FeCoGaSi(110) slab (space group F-43m, No. 216), 3.9 Å film; DFT-HSE06; magnetic moment per atom: 1.0 μB/atom
BaMg2Ga6 (space group Immm, No. 71), barium-site strontium (Sr_{Ba}), 1 in 4; r2SCAN+D3(BJ)-ATM; density of electronic states g(E) within roughly 0.4 eV on either side of the Fermi level: 0.293 states/eV per atom